Q: What does r²SCAN+rVV10 give for orthorhombic AuLa2N (Pnma, #62)?
A: The principal EFG component V_zz at the Au site is -11.4 ×10²¹ V/m², the Au quadrupolar asymmetry parameter η_Q is 0.81, the Au quadrupolar coupling constant C_Q (absolute value) is 151 MHz and the maximum gold nuclear quadrupole resonance (NQR) frequency is 83.3 MHz.

Task: estimate the r²SCAN result for triclinic PtNi5Ti6 (P-1, #2).
Answer: principal EFG component V_zz at the Pt site -15.4 ×10²¹ V/m² and Pt quadrupolar asymmetry parameter η_Q 0.79